First-principles data

orthorhombic AuAgPdCr (space group Pmmm)
functional: optB86b-vdW
remark: doubtful: it includes the strain energy of another functional's geometry
formation energy referenced to the P4/mmm phases of CrPdAu2 and CrPdAg2: -18.31 meV/atom

orthorhombic AuAg3Pd2Cr2 (space group Fmmm)
functional: DFT (LDA)
remark: doubtful: it includes the strain energy of another functional's geometry
formation energy referenced to the P4/mmm phases of CrPdAu2 and CrPdAg2: -9.480 meV/atom